* SrRhZnAl2 [I4mm]: HSEsol bulk elastic modulus 72 GPa
* AgCa2Si [Fm-3m, cubic]: PBEsol bulk elastic modulus 50 GPa
* Mo3V4 [R-3m, rhombohedral]: PBEsol bulk elastic modulus 233 GPa
* At2Zn [P42/nmc, tetragonal]: PET-MAD-S 1.6+D3(BJ) (machine-learned potential) bulk elastic modulus 21 GPa
* HfSe2Te2Zr [P2/m, monoclinic]: rVV10 bulk elastic modulus 31 GPa
* Y2ZrAs3 [I4/mmm]: PBEsol bulk elastic modulus 97 GPa
* Ca2SnTe3 [Immm, orthorhombic]: PET-OMAD-S (machine-learned potential) bulk elastic modulus 39 GPa
* GaGd3O6 [R3, rhombohedral]: HSE06 bulk elastic modulus 145 GPa